DFT results

HSE06@PBE run on PbHfO2S [P4/mmm, No. 123], pressurized to 5 GPa finished: computed direct gap E_g,dir = 1.912 eV
PBE+U run on Eu2Pt2NiC6 [Cmmm, No. 65] finished: average volume per atom = 12.1 Å^3/atom